amorphous InGaZnO4 of low density (4.75 g/cm³), Zn atom (bonded to 4 O; 3.86 Å from the defect) at interstitial H (charge -1; as H on metal; nearest metals Zn at 1.6 Å, Zn at 1.7 Å, Ga at 3.7 Å, In at 3.8 Å and Zn at 3.9 Å) / HSE06 on r2SCAN geometries (remark: such values missed their lab check; a learned potential made the glass; usually not the lowest form at this charge; includes a lasting rearrangement of the glass) / C_Q (e²qQ/h) of ⁶⁷Zn: -22.2 MHz